Simulation summary

We ran r²SCAN on Ag on Sn's site in Zn2SnO4 (P4122) (remark: the spin is unsure) and found that its local moment on the Ag atom (charge -2, in its PAW sphere) is 0.44 μB.